DFT-HSE06 run on MgZnCd5Te7 in Cm finished: distance from cadmium to the closest atom in its first coordination shell = 2.831 angstrom, maximum distance from Cd to its first-shell neighbors = 2.843 angstrom
DFT-r2SCAN run on Mg2CdZnO4 in Cm finished: distance from cadmium to the closest atom in its first coordination shell = 2.143 angstrom, maximum distance from Cd to its first-shell neighbors = 2.180 angstrom